{"compound": "Sc4TiO8", "space_group": "C2/m, #12", "system": "ε_biax = +0.75% in the (010) plane", "method": "HSE06", "computed smallest valence-to-conduction band gap at the same k-point [eV]": 4.646, "E_strain [meV per atom]": 1.178, "average in-plane normal stress (+ tensile, − compressive) [GPa]": 2.037}
{"compound": "MgCd2WO6", "space_group": "R3, #146", "system": "[0001], [11-20] shear strain component = +4.5%", "method": "GW (G₀W₀@HSE06)", "computed smallest valence-to-conduction band gap at the same k-point [eV]": 4.239}